Computed values

## Q³ α-cristobalite SiO2(101) surface (4.9 SiOH nm⁻²), band of the O-H stretch of hydrogen-bonded OH bonded to Si (the higher in wavenumber of 2 such; one mode per cell) at the reacting site after the step Al-O-H* + Hf(NMe2)4 → Al-O-Hf(NMe2)3* + HNMe2 (earlier: AlMe3 monomer binds at O-H and loses Me as CH4, then H2O replaces the grafted group's Me with OH, releasing CH4 (twice)), 1.6 nm² cell
r²SCAN+rVV10 results
remark: the product may have lower forms
average bond length for the stretching mode: 0.994 angstrom
longitudinal interatomic force constant (Cartesian IFC) of the bond: 35.3 eV/Å²
H···O hydrogen-bond length: 1.67 angstrom